Calculated properties

formula	symmetry	functional	result
LaAl₂Ge₂	#139	r²SCAN	spectral position of the reflectivity minimum 650 nm; reflectance R(λ_dip) 53 %
Tl₂AgBiF₆	#12	r²SCAN	electron effective mass 1.10 m0
LiCd₂InSe₄	#8	r2SCAN+rVV10	enthalpy of formation -0.9 eV per atom
Sc₅ZrNi₆	#65	r²SCAN	absorption cross section per unit volume of a small sphere in water from 400 to 700 nm 19 μm²/μm³; absorption cross section per unit volume of a small sphere in water from 700 to 1350 nm 9.7 μm²/μm³
Zn₂Ti₃O₈	#12	r²SCAN	elastic modulus c11 177 GPa; elastic modulus c12 85.1 GPa; elastic modulus c13 139 GPa; elastic modulus c22 340 GPa; elastic modulus c23 138 GPa; elastic modulus c33 243 GPa
La₂RhIr₃Sn₄	#115	r²SCAN	nearest-neighbour Ir–Sn distance 2.60 angstrom; nearest-neighbour Rh–Sn distance 2.64 angstrom; nearest-neighbour La–Ir distance 3.42 angstrom
Ca₂ZrTiO₆	#14	r2SCAN + spin-orbit coupling	valence-band spin splitting 0.00 meV; valence-band linear Rashba/Dresselhaus spin-splitting coefficient 0.00 eV Å; conduction band spin-splitting energy 0.00 meV; spin-splitting strength α in the conduction band 0.00 eV Å
Zn₂BeCl₆	#15	HSE06	calculated minimum direct band gap 6.14 eV; calculated Eg (with SOC) 6.08 eV
DyAgTe₂	#113	r2SCAN+rVV10	average Bader volume of Ag 23.1 Å^3; average Bader volume of Dy 17.4 Å^3; average Bader volume of Te 37.8 Å^3
CsSb4O6Br	P6/mmm	r2SCAN + spin-orbit coupling	bandgap (r2SCAN, SOC included) 3.19 eV
BaLaMg2Co	P4/mmm	r²SCAN	log-log slope of magnetic moment versus volume 5.05; B 30.0 GPa
BaFe₂I₈	#12	r2SCAN+U+rVV10	barium electric field gradient (Vzz) -7.21 ×10²¹ V/m²; ηQ(Ba) 0.32; Ba NQCC (absolute value) 41.1 MHz; highest Ba NQR frequency 20.9 MHz; iron electric field gradient (Vzz) -2.36 ×10²¹ V/m²; ηQ(Fe) 0.06